Computed values

Q: What does DFT-PBEsol give for Se on the Te site in SbGaS₂Te (space group Cc, no. 9) (1/6 substitution)?
A: The lattice parameter a is 10.44 Å, the cell length b is 9.061 Å, the cell parameter along the c axis is 7.142 Å, the average distance from the impurity site to its closest neighbour is 2.379 Å and the relative change in volume per atom is 1.133 %.

Q: What does DFT-r2SCAN give for Au₂SnBi₂ intermetallic (space group P2₁/m, no. 11)?
A: The lattice parameter a is 5.778 Å, the cell length b is 4.319 Å, the cell parameter along the c axis is 10.84 Å, the crystallographic density Dx is 11.43 g/cm^3, the mean nearest-neighbour distance is 2.786 Å and the lattice angle β of the conventional cell is 91.00 degrees.